DFT results

Task: estimate the TASK result for neutral Mg on the Ni site (site 2 of 2) in Mg5CuNi2O8 (P4/mmm) (32-atom supercell) (remark: doubtful).
Answer: DOS within ~0.4 eV of EF 0.073 states/eV per atom, spin polarization near the Fermi level 66.78 %, cell spin magnetic moment 4.139 μ_B and maximum local spin moment 1.656 μ_B

Q: What does PET-OMat-S (machine-learned potential) give for Ag2Al2SeS3 (C2)?
A: The mean atomic volume is 22.5 Å³ per atom.

Task: estimate the DFT-PBEsol result for a neutral Rh monovacancy in Y6RhZn (C2/m) (32-atom supercell).
Answer: DOS within ~0.4 eV of EF 1.272 states/eV per atom

Q: What does DFT-PBEsol give for InAlBSb3 (010) (Imm2) (film 8.3 angstroms in thickness)?
A: The γ_surf is 0.51 J m⁻².

Task: estimate the r²SCAN+SOC result for neutral Te on the S site in Mg2STe (I-42d) (pure-element reservoirs, 32-atom supercell) (remark: doubtful: it includes the strain energy of another functional's geometry).
Answer: defect formation enthalpy ΔHf 1.40 eV

Q: What does WC give for a 2D sheet of ZrSe2Cl2?
A: The CBM depth below vacuum is 4.35 eV.

Task: estimate the DFT (r2SCAN) result for Mn2FeCo2Ni7 (P4mm).
Answer: lattice constant a 3.508 Å and lattice parameter c 10.85 Å

Q: What does HISS give for NbRuCu (110) (I4mm) (film 4.6 angstroms in thickness)?
A: The DOS within ~0.2 eV of EF is 0.586 states/eV per atom.

Q: What does DFT (r2SCAN) give for a neutral Te monovacancy (site 1 of 4) in MgCd7Te8 (Fmm2) (32-atom supercell)?
A: The theoretical widest gap in the density of states around EF is 1.584 eV and the theoretical E_LUMO − E_HOMO is 1.584 eV.

Task: estimate the MACE-MPA-0 (machine-learned potential) result for Hg6Zn3TeS5Se3 (Cm) (dopants on mutually distant sites).
Answer: defect–defect interaction energy (negative if attractive) -0.183 eV

Task: estimate the mBEEF result for MgY2Au (110) (P4/mmm) (film 12.9 angstroms in thickness).
Answer: work function 3.67 eV

Q: What does r²SCAN+rVV10 give for Ag substituting for Ni in B2 NiAl (Pm-3m) (1 in 16)?
A: The DOS within ~0.4 eV of EF is 0.410 states/eV per atom.

Q: What does DFT-PBEsol give for the (110) surface of Mg3Au2Zn2 (Cmmm) (11.9 Å film)?
A: The γ_surf is 1.16 J m⁻².

Q: What does hybrid DFT (HSE06) give for neutral Te on the Cd site (site 4 of 4) in Cd4Zn4S7Te (Pm) (32-atom supercell)?
A: The theoretical widest gap in the density of states around EF is 1.482 eV and the theoretical E_LUMO − E_HOMO is 1.482 eV.

Q: What does DFT (r2SCAN) give for Co3Ag (P-6m2)?
A: The lowest zone-center optical phonon frequency (negative if imaginary) is 63.73 cm^-1.

Task: estimate the hybrid DFT (HSE06) result for a substitutional P impurity at the N site (site 3 of 8) in Ta2WMo5N8 (P3m1) (4.17% P substitution).
Answer: DOS within ~0.4 eV of EF 0.293 states/eV per atom

Task: estimate the DFT-PBEsol result for a neutral Co monovacancy in TaCoAl2 (P4/mmm) (32-atom supercell).
Answer: DOS within ~0.4 eV of EF 0.428 states/eV per atom

Task: estimate the hybrid DFT (HSE06) result for a neutral Ge monovacancy in Mn2Ni3Ge (R-3m) (pure-element reservoirs, 24-atom supercell) (remark: doubtful: it includes the strain energy of another functional's geometry).
Answer: defect formation enthalpy ΔHf 2.19 eV

Q: What does DFT-PBEsol give for a substitutional Li impurity at the Ca site (6-fold site) in Ca5Ir3O12 (P-62m) (1/10 substitution)?
A: The substitutional energy is 3.70 eV.

Q: What does optB88-vdW give for neutral Rh on the Si site in MgRhSi2 (Cmcm) (pure-element reservoirs, 32-atom supercell) (remark: doubtful: it includes the strain energy of another functional's geometry)?
A: The defect formation enthalpy ΔHf is -0.12 eV.

In experiments on BeO (P63mc), the electron affinity is 1.5 eV.
Task: estimate the hybrid DFT (HSE06) result for the (110) surface of BeO (F-43m) (13.4 Å film).
Answer: CBM depth below vacuum 0.98 eV

Q: What does DFT (r2SCAN) give for Sc4AsTe4 (010) (C2/m) (film 6.0 angstroms in thickness)?
A: The DOS within ~0.2 eV of EF is 0.445 states/eV per atom.

Q: What does DFT (r2SCAN) give for a neutral Ga monovacancy (site 2 of 2) in MgGa2SnN4 (Pm) (pure-element reservoirs, 32-atom supercell)?
A: The defect formation enthalpy ΔHf is 6.95 eV.

Task: estimate the hybrid DFT (HSE06) result for PdAu2Sn6 (100) (C2/m) (film 5.0 angstroms in thickness).
Answer: theoretical energy band gap 0.00 eV

Task: estimate the DFT-PBEsol result for a neutral Sr interstitial in BaSrMn2O5 (P4/mmm) (36-atom cell) (remark: not the ground state).
Answer: DOS within ~0.4 eV of EF 0.252 states/eV per atom, spin polarization near the Fermi level 28.31 %, cell spin magnetic moment 33.14 μ_B and maximum local spin moment 3.340 μ_B

Task: estimate the DFT (r2SCAN) result for the (11-20) surface of W2RuIr4Cu (P3m1) (4.1 Å film).
Answer: work function 4.73 eV

Task: estimate the DFT (r2SCAN) result for a substitutional Nb impurity at the vanadium site in Ti7V3Si6 (P-62m) (1/6 substitution).
Answer: DOS within ~0.4 eV of EF 0.652 states/eV per atom, spin polarization near the Fermi level 9.91 % and maximum local spin moment 1.310 μ_B

Task: estimate the DFT (r2SCAN) result for a thin (10-11)-oriented layer of AlP3 (about 10 Å thick, with gallium in place of the outermost aluminum).
Answer: VBM depth below vacuum 4.78 eV

Q: What does DFT-PBEsol give for Pd5Sn (010) (C2/m) (film 8.0 angstroms in thickness)?
A: The DOS within ~0.2 eV of EF is 0.836 states/eV per atom.

Q: What does MVS give for TaNbNi (Fddd)?
A: The theoretical energy band gap is 0.00 eV.

Q: What does DFT (r2SCAN) give for a neutral Xe interstitial defect in Ti3TaC2 (R-3m) (pure-element reservoirs, 24-atom supercell)?
A: The defect formation enthalpy ΔHf is 9.36 eV.

Task: estimate the DFT (LDA) result for a substitutional Mn impurity at the W site in 2H-WS2 (P6_3/mmc) (1/8 substitution) (remark: doubtful: it includes the strain energy of another functional's geometry).
Answer: substitutional energy 1.82 eV